DFT results

TaMnRu2 (Fm-3m) was studied in DFT-r2SCAN, where its ρ_calc equals 12.32 g cm⁻³, its E_hull (compound itself excluded from the hull) equals -44 meV atom⁻¹, its cohesive energy of the solid equals 6.34 eV per atom and its density of states at the Fermi level equals 0.81 per eV per atom.

La3Ag8Al3 (C2/m) was studied in DFT-r2SCAN, where its ρ_calc equals 7.49 g cm⁻³, its E_hull (compound itself excluded from the hull) equals 30 meV atom⁻¹, its cohesive energy of the solid equals 3.56 eV per atom and its density of states at the Fermi level equals 0.59 per eV per atom.

Within r2SCAN+rVV10, wurtzite LiCl is found to have a ρ_calc of 1.75 g cm⁻³, an E_hull (compound itself excluded from the hull) of 19 meV atom⁻¹ and a cohesive energy of the solid of 3.57 eV per atom. As measured, LiCl (Fm-3m) has a density of 2.1 g/cm³ (298 K) and a cohesive energy of 689.66 kJ/mol (standard enthalpy of atomisation at 298 K).

Within DFT-r2SCAN, MnOs (Pmma) is found to have a ρ_calc of 15.15 g cm⁻³, an E_hull (compound itself excluded from the hull) of 48 meV atom⁻¹, a cohesive energy of the solid of 5.73 eV per atom and a density of states at the Fermi level of 0.66 per eV per atom.